First-principles data

Crystal & Symmetry & Case & Method & Result \\
\hline
Mn2FeGe3 & Cmmm & partner: sapphire(0001), face: (0 0 1) & DFT-PBEsol & PBEsol-calculated work of adhesion of the interface with (0001) sapphire 1.21 J/m^2 \\
rhombohedral La$_{2}$MgNi$_{16}$ & #160 & partner: sapphire(0001), face: (0 0 1) & DFT-PBEsol & PBEsol-calculated work of adhesion of the interface with (0001) sapphire 1.65 J/m^2; PBEsol wetting ratio with α-Al₂O₃(0001) 0.42 \\